When a vacancy of oxygen at the 180-degree domain wall on (010) in polar orthorhombic (Pca21) HfO2 (with the tetragonal pattern kept and the polar layers in register, at -2% biaxial strain across the polar axis, charge 0, defect at (0.25, 0.75, 0.25) of the non-polar parent's cell, 3-fold O site, one defect per 52 Å² of wall) is calculated with r2SCAN on r2SCAN+rVV10 geometries (remark: not checked against measurements), the defect-to-DW binding energy (positive means attraction) is 0.066 eV and the absolute energy difference between the two domains is 0.000 eV.
We ran LDA on r2SCAN+rVV10 geometries on N in place of O at the head-to-tail 90° domain wall on (101) in tetragonal PbTiO3 (charge -1, defect at (0.5, 0, 0.5) of the non-polar parent's cell, one defect per 89 Å² of wall) (remark: not checked against measurements; the periodic cell distorts the wall's potential step; uncorrected for its images' field, which can attract the wall) and found that its defect-to-DW binding energy (positive means attraction) is 0.054 eV and its absolute energy difference between the two domains is 0.002 eV.
We ran r2SCAN+rVV10 on substitutional lanthanum at the Hf site in the 180° polarization domain wall lying on (010) in Pca2_1 HfO2 (with the tetragonal pattern reversed and the polar layers in register, which is locally Pbca, at +1% biaxial strain across the polar axis, charge -1, defect at (0, 0, 0) of the non-polar parent's cell, one defect per 53 Å² of wall) (remark: not checked against measurements; uncorrected for its images' field, which can attract the wall) and found that its defect-to-DW binding energy (positive means attraction) is 0.090 eV and its absolute energy difference between the two domains is 0.000 eV.